Simulation summary

[LDA] VNbO4 (Pmma): net moment = 0.31 μB per atom